We ran DFT (r2SCAN) on a random alloy of Ti2.5Nb2.5Te4 (I4/m) and found that its atomic volume is 22 Å^3/atom.
We ran r²SCAN with HSE06 band edges on antisite phosphorus on the selenium sublattice (P_Se) in ZnAlPSe (R3m) (defect formation energy minimized over growth conditions) and found that its defect formation enthalpy with the Fermi energy at midgap is 0.03 eV.
We ran DFT (r2SCAN) on the (010) face of ScPtGa₂ (Cmcm) (outermost layer Sc, subsurface 2 Ga) and found that its outward relaxation of surface Sc atoms relative to the slab center is -0.24 Å.
When the hydrogen–carbon complex (Hᵢ–C_Al) in alpha-Al₂O₃ (R-3c) is calculated with DFT (r2SCAN), the binding energy (C_Al′ + Hᵢ• → (C_Al–Hᵢ)×, positive if bound) is 4.12 eV.
We ran hybrid DFT (HSE06) on the (20-21) face of HgO (P3₂21) (outermost layer O, subsurface half a layer of Hg and Hg, from the bulk band edges) and found that its electron affinity (EA) is 4.5 eV.
We ran DFT (r2SCAN) on the (001) surface of Ba3NF3 (P21/m) (ending in F over Ba, from the bulk band edges) and found that its electron affinity (EA) is 0.3 eV.
We ran DFT (r2SCAN) on a single Hf ↔ O site swap in HfO₂ (Pca2₁) (charge: 0) (remark: ends as another defect, in which an exchanged atom lies far from the site that it was given) and found that its close anti-site pair energy is 17.27 eV.
When interstitial O in La3InO6 (Cmc21) is calculated with hybrid DFT (HSE06), the (+2/0) level relative to the valence band maximum is 0.86 eV, the (+2/0) level's depth below the conduction band minimum is 3.42 eV, the (0/-2) level relative to the valence band maximum is 2.22 eV and the (0/-2) level's depth below the conduction band minimum is 2.06 eV.
We ran DFT (r2SCAN) on the (10-10) face of TiW₂AlC₂ (P6₃/mmc) (outermost layer 0.5 Al (out of TiAl), subsurface W (out of WC), C (out of WC), TiAl₀.₅ (out of TiAl) and WC) and found that its outward relaxation of surface Al atoms relative to the slab center is -0.14 Å.
We ran r²SCAN with HSE06 band edges on hydrogen at an interstitial site (Hᵢ) in YF₃ (P6₃/m) and found that its (+1/0) level relative to the valence band maximum is 6.60 eV, its (+1/0) level's depth below the conduction band minimum is 3.83 eV, its (0/-1) level relative to the valence band maximum is 7.33 eV and its (0/-1) level's depth below the conduction band minimum is 3.10 eV.
When the (010) surface of Sc5SiS5 (C2/m) (ending in Sc5SiS5 over Sc5SiS5) is calculated with DFT (r2SCAN), the work function φ is 3.8 eV.
We ran DFT (r2SCAN) on a neutral vacant boron site (Va_B) in YPt₂B (P6₂22) (B-rich) and found that its defect formation energy is 1.5 eV.
When the (111) face of AlCr₅Se₈ (F-43m) (outermost layer Cr, subsurface Al) is calculated with DFT (r2SCAN), the work function φ is 3.7 eV.
We ran DFT (r2SCAN) on the (0001) face of Zr₃CN₂ (P-3m1) (outermost layer N, subsurface Zr) and found that its work function φ is 6.4 eV.
When substitutional carbon on the oxygen site (C_O) in K-phase YSiO₂N (C2/c) (on the 8f position with (x, y, z) = (0.16, 0.48, 0.7)) is calculated with r²SCAN with HSE06 band edges (remark: By its imaginary polar vibration the perfect crystal would distort at 0 K, and these numbers are for the undistorted form), the zero-phonon transition energy for hole capture by the q = -2 defect is 3.01 eV, the E_rel (h⁺ capture at q = -2) is 1.07 eV, the mean phonon energy E_ph for capture of a hole by the -2 charge state is 69 meV, the lower bound on the Huang–Rhys factor S for hole capture in charge state -2 is 15.4, the classical hole capture barrier from the configuration coordinate diagram (initial charge -2) is 0.89 eV and the vertical emission energy for radiative hole capture by the -2 state is 1.95 eV.
When interstitial Ag in Ag2SnSe3 (Imm2) is calculated with r²SCAN+rVV10 with HSE06 band edges, the (+1/0) level relative to the valence band maximum is 0.05 eV and the (+1/0) level's depth below the conduction band minimum is 0.06 eV.
We ran DFT (r2SCAN) on the (110) face of Cu2Sb-type MnFeAs (outermost layer half a layer of Fe, subsurface MnAs) and found that its work function φ is 4.2 eV.
We ran PBE0 on a tin–oxygen divacancy (Va_Sn–Va_O) in tetragonal rutile SnO₂ (remark: the host may rearrange around v_O–v_Sn(+1); v_O–v_Sn can rearrange into a lower defect) and found that its (+1/-1) level relative to the valence band maximum is 2.03 eV.
When substitutional lanthanum on the barium site (La_Ba) in double perovskite Ba₂TmNbO₆ is calculated with r²SCAN with HSE06 band edges (remark: further charges may be stable), the full width at half maximum of the emission band at 300 K for hole capture at charge 0 is 0.64 eV.
When the (100) face of cubic SrSnO₃ (Pm-3m) (outermost layer SnO₂, subsurface SrO, from the bulk band edges) is calculated with hybrid DFT (HSE06), the electron affinity (EA) is 2.9 eV.
We ran hybrid DFT (HSE06) on the (110) face of βII-Li₂MnSiO₄ (outermost layer Mn, subsurface O, from the bulk band edges) and found that its ionization energy is 5.4 eV.
When substitutional aluminum on the silicon site (Al_Si) in beta-Si₃N₄ (P6₃/m) is calculated with hybrid DFT (HSE06) (remark: further charges may be stable), the PL FWHM (300 K, electron capture, initial charge 0) is 0.66 eV.
When a neutral vacant tin site (Va_Sn) in Lu₂Sn₂O₇ (Fd-3m) (Sn-rich) is calculated with DFT (r2SCAN), the formation energy without structural relaxation is 12.48 eV and the Δμ_tot is 2 μ_B.
We ran r²SCAN with HSE06 band edges on substitutional oxygen on the sulfur site (O_S) in ternary skutterudite Ge₃Ir₂S₃ (at (0.03, 0.19, 0.83), Wyckoff 18f, defect E_form minimized over allowed chemical potentials) and found that its defect formation enthalpy with the Fermi energy at midgap is 1.40 eV.